[BEEF-vdW] orthorhombic Te₂W: W spin moment = 0.00 Bohr magnetons
[rVV10] Magnéli phase O₂₉W₁₀: W spin moment = 0.00 Bohr magnetons
[LAK] monoclinic O₂W: W spin moment = 0.23 Bohr magnetons
[r2SCANh] WCl4 (C2/m): W spin moment = 0.00 Bohr magnetons
[r2SCANh] monoclinic O₄₉W₁₈: W spin moment = 0.07 Bohr magnetons